Simulation summary

| Compound | Space group | Case | Functional | Remark | Result |
|---|---|---|---|---|---|
| gas-phase reaction GeH3(NiPr2) → GeH2 + HNiPr2 | - | - | transition-state theory on r2SCAN-D4//PBE0-D3(BJ) | not checked against measurements | log10 of the HPL rate constant k∞ in s⁻¹ at 200 °C -8.3; log10 of the HPL rate constant k∞ in s⁻¹ at 300 °C -4.5; log10 of the HPL rate constant k∞ in s⁻¹ at 400 °C -1.9 |
| O vacancy near the interface of m-HfO<sub>2</sub>(001) on a-SiO<sub>2</sub> | - | 0.6 Å into the amorphous SiO2 from interface 1, total charge 0, reaction: the O vacancy + H2 → 2 H on its cations | HISS | one path at one site in one model; not checked against measurements | energy of the initial state with respect to the neutral site plus free H<sub>2</sub> 1.88 eV; E<sub>FS</sub> relative to neutral site + H<sub>2</sub>(g) 0.18 eV |
| normal O site near the interface of an amorphous SiO<sub>2</sub> film on amorphous InGaZnO<sub>4</sub> | - | 0.1 Å into the amorphous SiO2 from interface 2, total charge +1, reaction: O-H → H on another O, sought towards the channel's middle | HSE06 + transition-state theory with a kT/h prefactor | one path at one site in one model; not checked against measurements | log₁₀ of the forward reaction rate (s⁻¹) including zero-point energy at 125 °C 3.9; log₁₀ of the forward reaction rate (s⁻¹) including zero-point energy at 400 °C 7.8; zero-point-corrected log10 of the reverse reaction rate in s⁻¹ at 125 °C -1.7; zero-point-corrected log10 of the reverse reaction rate in s⁻¹ at 400 °C 4.5 |
| wurtzite AlN(0001) slab between two CoSi<sub>2</sub>(110) contacts held at equal potential | - | 8 cation planes thick, fluorite-type CoSi2 strained to fit the film, abrupt single-domain model | r2SCAN+rVV10 | the same calculation in HSE06 missed its lab check | Φ<sub>n</sub> (P pointing away from the interface) 1.72 eV; φ<sub>Bn</sub> at the interface where P points from the film into the electrode 2.88 eV; hole barrier Φ<sub>h</sub> at the interface with negative bound polarization charge 3.23 eV; hole Schottky barrier height with polarization pointing toward the interface 2.08 eV |
| zinc-blende InP | F-43m | Te on P's site, with the pure elements as reservoirs | DFT-HSE06 | not checked against measurements | defect formation energy with E<sub>F</sub> halfway between the VBM and CBM -0.08 eV; thermodynamically stable charge state at E<sub>F</sub> = E<sub>VBM</sub> + E<sub>g</sub>/2 1 e; E<sub>form</sub> at the VBM (q = +1) -0.79 eV |
| transformation of Si(CH<sub>3</sub>)(OSiH<sub>3</sub>)<sub>3</sub> plus S(O)<sub>2</sub>(OH)(OOH) into Si(OCH<sub>3</sub>)(OSiH<sub>3</sub>)<sub>3</sub> plus H<sub>2</sub>SO<sub>4</sub> under aqueous conditions | - | undissociated molecules at 1 mol/L in pure water, no explicit solvent | ωB97M-V/C-PCM//B3LYP-D4 | checked against only a few measurements | G(products) − G(reactants) at 25 °C -345.0 kJ/mol |
| Ir(111) with a quarter monolayer of O adsorbed at fcc hollows in a (2×2) pattern | - | surface Ir atom (bonded to 9 Ir, and to Cl of the adsorbate; 1.2 Å below the adsorbate-free surface's top heavy atom) beside intact adsorbed AlMe2Cl, coverage 0.98 per nm² | RPBE ΔSCF on r2SCAN+rVV10 geometries | its lab check passed, but had no case like this; at best metastable, as a reacted form is lower | iridium 4f7/2 electron binding energy below the Fermi level after calibration against a single experimental peak 60.47 eV; Ir 4f7/2 chemical shift referenced to the substrate's own Ir 4f7/2 line -0.34 eV |
| surface reaction SiI<sub>2</sub>N(CH<sub>3</sub>)<sub>2</sub>* → N(CH<sub>3</sub>)<sub>2</sub>* + SiI<sub>2</sub>* on the Si termination of TiSi(210) indexed with b < c < a | - | - | harmonic transition-state theory on optB88-vdW//rev-vdW-DF2 | the same calculation in rev-vdW-DF2 missed its lab check on barriers; a bond is so stretched that an adsorbate may be little more than its pieces; the barrier may be too low, as DFT didn't follow the whole path | log10 of the backward rate constant in site⁻¹ s⁻¹ at 300 °C and unit coverages 2.2 |
| pristine CoSi<sub>2</sub>(111) terminated by a complete Si–Co–Si triple layer | - | N atom (bonded to 2 H and C, and to Si of the surface) of intact adsorbed MeNH2, coverage 0.91 per nm² | PBEsol ΔSCF on r2SCAN+rVV10 geometries | not checked against measurements | core-level N 1s binding-energy shift (relative to N bonded to 2 H and C in gaseous MeNH2, after adding the adsorbate-free surface's work function) 0.97 eV |
| aluminum-doped tetragonal HfO<sub>2</sub> (space group P42/nmc) with Al on 6.25% of its cation sites and compensating vacancies on 1.56% of its O sites | - | clamped to the polar phase's (001) plane at 0% biaxial strain, in its own lowest orientation, one quasi-random Hf30Al2O63 cell | r2SCAN+rVV10 | this method missed its lab check; the tetragonal cell is distorted, and is tetragonal only on average | energy relative to the polar orthorhombic Pca2_1 film 25.4 meV per formula unit |
| LiCa<sub>2</sub>Si<sub>3</sub> | No. 58 | r2SCAN structure, axes c < a < b | DFT-r2SCAN | - | ballistic conductance per unit area across the (001) plane 0.298 ×10¹⁵ S/m²; ballistic conductance per unit area across the (100) plane 0.133 ×10¹⁵ S/m²; ballistic conductance per unit area across the (010) plane 0.0395 ×10¹⁵ S/m²; ballistic conductance per unit area across the (110) plane 0.100 ×10¹⁵ S/m²; ballistic conductance per unit area across the (101) plane 0.279 ×10¹⁵ S/m²; ballistic conductance per unit area across the (011) plane 0.278 ×10¹⁵ S/m² |
| hydroxylated (-111) face of monoclinic-phase HfO<sub>2</sub> bearing 2.3 terminal and 2.3 bridging OH groups per square nanometer | - | surface Hf atom (bonded to 6 O, and to O of the adsorbate; 1.9 Å below the adsorbate-free surface's top heavy atom) beside the adsorbed product of the step O-Hf(NEt2)3* + H2O → O-Hf(NEt2)2(OH)* + HNEt2 (earlier: Hf(NEt2)4 binds at O-H and loses NEt2 as HNEt2), coverage 0.76 per nm² | HSE06 ΔSCF on r2SCAN+rVV10 geometries | its lab check passed, but had no case like this; the product may have lower forms; less sure for a transition metal in a compound | Hf 4f7/2 chemical shift referenced to the substrate's own Hf 4f7/2 line 0.01 eV |
| hexagonal germanium oxide | - | point defect H<sub>i</sub>, charge 0, spin 1/2, about C1 symmetry, nucleus: O with 2 Ge at 1.74 to 1.82 Å, 1.82 Å from the atom with the most spin | r2SCAN on HSE06 geometries | this charge is never the stable one | atomic spin population (Voronoi partitioning) 0.162 electrons |
| near-interface Si dangling bond (two Si neighbors and one O neighbor) in the HfO<sub>2</sub>/nitrided SiO<sub>2</sub> gate stack on Si(001) | - | 0.4 Å into the Si from interface 4, the lower (001) face of Si against SiO2 | TASK | one site in one model; the same calculation in HSE06 failed its lab check | Hubbard U of the defect level, U_eff, with q = 0 as the middle charge state 0.99 eV |
| V_O defect in the interface region of a-La<sub>2</sub>O<sub>3</sub> on a-HfO<sub>2</sub> | - | 3.5 Å into the amorphous La2O3 from interface 2, at a site bonded to 4 La | DFT-r2SCAN | one site in one model; shallow levels aren't counted; a nearby site is lower; a lower state of another sort isn't counted; includes a wider rearrangement of the stack; a lower structure may be missing | stable charge state at the VBM of amorphous La<sub>2</sub>O<sub>3</sub> 2 e; stable defect charge for the Fermi level at the bottom of the conduction band of amorphous La<sub>2</sub>O<sub>3</sub> 0.00 e |
| bare W(110) surface | - | reaction Hf(NMe2)4 → C8H23HfN4* + H* (by C-H scission; Hf(NMe2)4 = tetrakis(dimethylamido)hafnium) at a full inhibitor layer of methanesulfonic acid (bound by MeSO3H → CH3SO3* + ½ H2; 6.1 per nm²), less one molecule per cell,, 1.48 nm² cell | r2SCAN+rVV10 | an unconfirmed saddle; the inhibitors move aside, over an unknown barrier | transition-state Bader charge of the reacting W atom 0.16 e; transition-state Bader charge of the reacting C atom 0.58 e; transition-state Bader charge of the reacting H atom -0.23 e |
| the reaction Al(N(CH3)2)(CH3)2* → Al(N(CH3)2)(CH3)* + CH3* on Al-terminated Al3Ta(110) | - | - | r2SCAN+rVV10//rev-vdW-DF2 | the same calculation in rev-vdW-DF2 missed its lab check; an earlier saddle may be higher; no saddle was found on the path; the top lies below the separated reactants or products | ΔE<sub>max</sub> of the proposed path vs. adsorbed reactant 0.01 eV; E<sub>max</sub> of the proposed path vs. gas-phase reactant -2.18 eV |
| amorphous Ir65B35 | - | melt-quenched | LDA on PBEsol geometries | a learned potential made the glass | density of states at the Fermi energy N(E<sub>F</sub>) 0.64 states/(eV atom) |
| gallium(III) nitride | - | point defect Co<sub>Ga</sub>, charge -1, spin 3/2, about C3v symmetry, nucleus: Ga with 4 N at 1.95 to 1.97 Å, 5.17 Å from the atom with the most spin | PBEsol on HSE06 geometries | - | e²qQ/h for ⁶⁹Ga 5.47 MHz; atomic spin population (Voronoi partitioning) 0.001 electrons |
| *Mo(C<sub>2</sub>H<sub>5</sub>)I<sub>3</sub> → *Mo(C<sub>2</sub>H<sub>4</sub>)I<sub>3</sub> + *H over Mo(110) | - | - | r2SCAN+rVV10//rev-vdW-DF2 | this method puts whole depositions too far uphill | Δ<sub>r</sub>E for separately adsorbed species -0.79 eV |
| the gas-phase dissociative electron attachment e⁻ + Nb(NtBu)Br3 → Nb(NtBu)Br2⁻ + Br | - | - | B2GP-PLYP-D3(BJ)//ωB97X-D3(BJ) | not checked against measurements | E<sub>th</sub> (thermochemical, 0 K) 2.51 eV |
| gas-phase dissociative electron attachment e⁻ + Hf(OEt)2 → Hf(OEt) + OEt⁻ | - | - | ωB97M-V//ωB97X-D3(BJ) | not checked against measurements | E<sub>th</sub> (thermochemical, 0 K) 3.56 eV |
| bare Cu(111) surface | - | reaction [C6H6N]* + TaCl5 → Cl* + [C6H6N]TaCl4 at a full inhibitor layer of aniline (bound by aniline → C6H6N* + ½ H2; 5.4 per nm²), less one molecule per cell,, 1.48 nm² cell, gas at 10 Pa | transition-state theory on rev-vdW-DF2//r2SCAN+rVV10 | not checked against measurements; a higher saddle may lie on the way; a lower path may exist; an unconfirmed saddle; with estimated vibrations | Arrhenius activation energy at 400 °C, relative to the adsorbed state 2.44 eV; lg(k/s⁻¹) for the reaction starting from the adsorbed state, 400 °C -5.5; log10 of the reactive sticking probability at 400 °C -20.0 |
| amorphous phase of InGaZnO<sub>4</sub> (270 K/ps quench) | - | Zn atom (neighbours O at 1.87, 1.98, 2.04 and 2.31 Å; nearest metal Zn at 2.77 Å; 2.53 Å from the defect) at interstitial H (charge +1; as a hydroxyl; nearest metals Ga at 2.3 Å, Zn at 2.5 Å, Zn at 2.6 Å, Ga at 2.6 Å and Zn at 2.8 Å) | HSE06 ΔSCF on r2SCAN geometries | not checked against measurements; a learned potential made the glass; includes a lasting rearrangement of the glass; without the cell's charged background, about 0.2 eV higher per unit of positive charge | ΔE<sub>B</sub>(Zn 2p) with respect to the pristine-film Zn average 0.54 eV |